DFT results

In5As4Sb [R3m] by DFT (PBEsol) -> atomic volume 29.4 A^3/atom
La4P3Sb [Cmmm] by PET-OMat-S (machine-learned potential) -> atomic volume 29.5 A^3/atom
intermetallic ZnPd₂Cu [Fm3̄m], -1.6% biaxial strain in the (110) plane by hybrid DFT (HSE06) (remark: without LO-TO splitting) -> highest optical phonon frequency at Γ 229 cm-1
Zn₂As₂O₇ [C2/m] by DFT (PBEsol) (remark: without LO-TO splitting) -> highest optical phonon frequency at Γ 944 cm-1
ordered Na₀.₅Li₀.₅AlO₂ [R3̄m], 2 + 2 superlattice by G0W0+BSE -> binding energy E_b of the lowest-energy direct exciton 0.969 eV, lowest dipole-allowed exciton energy 7.473 eV, refractive index n at 589 nm with electron-hole interaction 1.697
Sc6Se3TeO2 [C2/m] by SevenNet-l3i5 (machine-learned potential) -> isotropic shear modulus μ (Hill approximation) 48.13 GPa, E_VRH 125.3 GPa, highest zone-center phonon frequency of the computed cell 422.5 cm-1, ΔH_mix relative to Sc₂SeTe (R3̄m) and Sc₂SeO (R3̄m) 78.71 meV per atom, ν_H 0.301, aggregate compressional wave velocity V_P 5.748 km s⁻¹
Sn₃S₂BrCl [Cm], on the lattice of Pb3S2BrCl by hybrid DFT (HSE06) (remark: without LO-TO splitting) -> highest optical phonon frequency at Γ 265 cm-1
SrRhP (strontium rhodium phosphide) [P6₃/mmc] by DFT (PBEsol) -> basal-plane ρλ 6.216 10⁻¹⁶ Ω m², ν_H 0.345, aggregate compressional wave velocity V_P 4.807 km s⁻¹, shear sound speed (polycrystalline) 2.340 km s⁻¹, θ_D from elastic constants 284.2 K
intermetallic Ti₈Mo₂NiPt [I4/mmm], +0.75% biaxial strain in the (100) plane by PET-OMAD-S (machine-learned potential) -> lowest zone-center optical phonon frequency (negative if imaginary) 17.88 cm-1
Ag₂CaSnCl₆ (silver calcium tin chloride) [R3] by DFT (PBEsol) (remark: without LO-TO splitting) -> highest optical phonon frequency at Γ 229 cm-1
MgPb₂S₂Se [Immm] by DFT (LDA) (remark: doubtful: the gap is so narrow that the bands may be inverted) -> CBM effective mass 0.21 mₑ
intermetallic Lu₂AgSn [Fm3̄m], on the lattice of Y2AgSn by AM05 -> electronic DOS in a window of about ±0.2 eV centered on the Fermi energy 0.980 states/eV per atom, Fermi velocity averaged over the Fermi surface 3.347 10⁵ m/s
MgSi2 [R-3m] by hybrid DFT (HSE06) -> electronic DOS in a window of about ±0.2 eV centered on the Fermi energy 0.225 states/eV per atom, Fermi velocity averaged over the Fermi surface 8.391 10⁵ m/s
SrSnSeTe [Pmm2] by HSEsol -> computed minimum direct band gap 0.904 eV
ordered Sn₀.₂₅Si₀.₇₅ [Cm] by DFT (PBEsol) (remark: without LO-TO splitting) -> highest optical phonon frequency at Γ 484 cm-1
CaCu3 [R-3m] by DFT (r2SCAN) -> theoretical density 5.308 g/cm³, mean NN distance 2.519 angstrom, unit-cell parameter a 4.120 angstrom, unit-cell parameter c 14.73 angstrom, average distance from the Ca site to its 14 nearest neighbors 3.222 angstrom